First-principles data

Formula	System	Theory	Remark	Result
α-cristobalite SiO2(101) with 4.9 single silanols per nm²	etch step (*NH)SiF3 + H2O(g) → *NH2 + SiF3(OH)(g) (H2O breaking the last Si-N back bond), 1.63 nm² cell	transition-state theory on RPBE//r2SCAN+rVV10	r2SCAN+rVV10 missed its lab check on barriers	log10(r/s⁻¹) for barrier crossing per vacant site from the gas at 1 Torr and 250 °C -7.0; log10(r/s⁻¹) for barrier crossing per vacant site from the gas at 1 Torr and 600 °C -3.5; base-10 logarithm of the first-order rate constant in s⁻¹ for reaction of the adsorbed reactant at 25 °C -10.2; base-10 logarithm of the first-order rate constant in s⁻¹ for reaction of the adsorbed reactant at 250 °C -0.8; base-10 logarithm of the first-order rate constant in s⁻¹ for reaction of the adsorbed reactant at 600 °C 4.1
otherwise H-covered Si(001)-2×1	reaction SiH4(g) → SiH3* + H* (dissociative adsorption; SiH3 goes to the Ge atom and H to the Si atom) at the two atoms of one dimer (bare Si and bare Ge), 2.36 nm² cell	transition-state theory on RPBE//r2SCAN+rVV10	r2SCAN+rVV10 missed its lab check on barriers	log10(rate/s⁻¹) per free site from the gas at 1 Torr, 400 °C -0.6; log10(rate/s⁻¹) per free site from the gas at 1 Torr, 600 °C 0.3; log10(rate/s⁻¹) per free site from the gas at 1 Torr, 800 °C 0.9; log10(rate/s⁻¹) per free site from the gas at 1 Torr, 1000 °C 1.3
Si-substituted GaN(0001) (one Si at the closest equivalent top-layer position with no bond to the reaction site, surface otherwise H-covered)	reaction NH3(g) + CH3* → NH2* + CH4(g) (exchange with a surface group; the molecule's H atom bonds to the surface group's C atom, and the rest of the molecule stays on the surface) at a surface Ga atom, H-covered to 0.75 monolayer, next to an H-covered Ga, 1.05 nm² periodic surface cell	transition-state theory on ωB97M-V//r2SCAN+rVV10	not checked against measurements	log10(rate/s⁻¹) per free site from the gas at 1 Torr, 700 °C 3.5; log10(rate/s⁻¹) per free site from the gas at 1 Torr, 900 °C 3.3; log10(rate/s⁻¹) per free site from the gas at 1 Torr, 1100 °C 3.2; log₁₀ of the first-order rate constant for reaction from the adsorbed state, in s⁻¹, at 700 °C 4.8; log₁₀ of the first-order rate constant for reaction from the adsorbed state, in s⁻¹, at 900 °C 6.2; log₁₀ of the first-order rate constant for reaction from the adsorbed state, in s⁻¹, at 1100 °C 7.1
unmodified (-111) face of monoclinic-phase ZrO2	etch step CCl4(g) → CCl3 (near the surface, with no covalent bond to it) + Cl (on 1 Zr), where the CCl3 is held as a cation (CCl4 breaking its C-Cl bond), 1.33 nm² surface cell	transition-state theory on RPBE//r2SCAN+rVV10	not checked against measurements	log10(rate/s⁻¹) per free site, from the gas at 1 Torr and 25 °C -22.6; log10(rate/s⁻¹) per free site, from the gas at 1 Torr and 250 °C -12.1; log10(rate/s⁻¹) per free site, from the gas at 1 Torr and 600 °C -6.4